Computed values

crystal, symmetry, case, theory, remark, result
GaSiTe₄, I4̄, "Ge substitutional on Ga (Ge_Ga), 1 in 8", PET-OMAD-S (machine-learned potential), -, substitution energy 0.43 eV
WMo₂TaS₈, Imm2, -, rev-vdW-DF2, -, calculated band gap 0.00 eV
Co₂Fe₃, I4/mmm, "neutral Co antisite on the Fe site (Co_Fe) (next to 8 Co), 25-atom cell, Fe-rich", r2SCAN, -, formation energy 1.04 eV
In₂CAt₂, P3̄m1, -, r²SCAN+D3(BJ), -, volume 26.2 Å³/atom
Zn₂Cd₃S₃Te₂, I4̄m2, -, PBEsol, -, volume 25.8 Å³/atom
Al₃PdTa₂, P6₃/mmc, "neutral Al antisite on the Pd site (Al_Pd), 36-atom cell, from the pure elements", MACE-MPA-0 (machine-learned potential), -, formation energy 1.29 eV
La3YCu4S4Te4, P1, -, PBEsol, -, volume 22.1 Å³/atom
GaFe₂Si, P4/mmm, "In substitutional on Si (In_Si), 1 in 8", BEEF-vdW, -, density of states within about 0.4 eV of the Fermi level 0.801 states/eV per atom; spin polarisation near the Fermi level -28.06 %; largest spin moment on one atom 0.537 μB
K₄Mg₄As₂BiSb, I4mm, -, r2SCAN, -, volume 29.7 Å³/atom
Ti₄Sr₄O₁₁, Pmm2, "P substitutional on O (P_O) (site 1 of 5), 1 in 22", SevenNet-l3i5 (machine-learned potential), -, substitution energy 4.13 eV
(010) Zr₃ScY₂N₆ surface, C2/m, 14.7 Å film, r2SCAN, -, work function 2.79 eV
Sc₂Se, -, "(100) thin film, about 7 Å thick, with Ag for the outermost Sc", HSE06, doubtful: this k-mesh is coarse for a metal, work function 3.93 eV
CuRh₄Sr₂Sb₃, P4̄m2, "neutral Rh vacancy (V_Rh) (site 3 of 3), 30-atom cell, from the pure elements", HSE06, doubtful: it includes the strain energy of another functional's geometry, formation energy 0.83 eV
(100) In₃Y₄Mg surface, I4/mmm, 10.5 Å film, r2SCAN, -, surface energy 0.99 J/m2
Ga₂S₂Te, -, "Bi substitutional on Te (Bi_Te) in a sheet, 1 in 12", rev-vdW-DF2, doubtful: it includes the strain energy of another functional's geometry, substitution energy -0.08 eV
YPt2Al, R-3m, "neutral Al-on-Pt antisite, 32-atom cell", rev-vdW-DF2, -, density of states within about 0.4 eV of the Fermi level 0.476 states/eV per atom
In₄TeS₃, Fmm2, -, r2SCAN, doubtful: the gap is so narrow that the bands may be inverted, hole mass (harmonic mean over directions) 0.434 m_e
(0001) InNi₃ surface, P6₃/mmc, 6.2 Å film, r2SCAN, -, largest spin moment on one atom 0.618 μB
(112̄0) Cu₂NiCo surface, P6̄m2, 4.9 Å film, HISS, -, calculated band gap 0.00 eV
(101) Ta₂ZrSi₂ surface, P4/mbm, 9.3 Å film, r2SCAN, -, surface energy 2.69 J/m2
(112̄0) NiRh₃Ru₄ surface, P6̄m2, 4.0 Å film, r2SCAN, -, mean distance to the nearest neighbour 2.463 Å; distance between the film's outermost nuclei 2.592 Å; shortest distance between two atoms 2.290 Å
(112̄0) WC-type RuB surface, -, 5.7 Å film, SevenNet-0 (machine-learned potential), -, surface energy 2.59 J/m2
Cs2Al2P2S, C2/m, "(110) surface, 11.2 Å film", HSE06, -, calculated smallest direct gap 2.782 eV
RuAsTe, P1̄, "Sb substitutional on As (Sb_As), 1 in 12", r2SCAN, -, calculated widest gap near the Fermi level 1.047 eV; calculated gap between filled and empty levels 1.047 eV
InBa₂SbO₆, Fm3̄m, "Hg substitutional on In (Hg_In), 1 in 4", GAM, doubtful: it includes the strain energy of another functional's geometry, substitution energy 4.86 eV
B2 VRu, Pm-3m, "Pd substituting for V, 12.5% Pd", PBEsol, -, density of states within about 0.4 eV of the Fermi level 1.361 states/eV per atom
Sn₄TiSe₁₀, -, isolated sheet, r2SCAN, -, lattice constant a 3.784 Å; lattice constant b 33.00 Å; height between the outermost atoms 3.204 Å
(112̄0) PtKF₆ surface, R3̄, 3.7 Å film, N12, -, work function 8.37 eV
Pt₅Pu, F4̄3m, "Pd substitutional on Pt (Pd_Pt) (6-fold site), 1 in 20", HSE06, not the ground state; doubtful: it includes the strain energy of another functional's geometry, substitution energy -1.96 eV
AlCoTi, Cmcm, "neutral Ti antisite on the Al site (Ti_Al), 36-atom cell", HSE12s, -, density of states within about 0.4 eV of the Fermi level 0.425 states/eV per atom
Bi2Si3O9, P63/m, "Li substituting for Bi, 1 in 4", PBEsol, -, substitution energy 2.46 eV
Ni₂PtCo₃, P3m1, -, PBEsol, without LO-TO splitting, highest zone-center phonon 302 cm-1